{"compound": "TaCl5 adsorbed on the α-quartz SiO2 (0001) surface (9.7 geminal silanols nm⁻²)", "system": "molecular adsorbate, areal density 0.70 nm⁻²", "method": "r²SCAN+rVV10", "deformation energy of the surface [eV]": 0.41, "adsorbate contribution to the deformation energy [eV]": 0.46, "ΔE_int of the deformed adsorbate and slab [eV]": -1.90, "non-local dispersion part of the adsorption energy [eV]": -0.44, "ΔZPE_ads [eV]": 0.02, "harmonic wavenumber of the highest-frequency adsorbate mode [1/cm]": 406}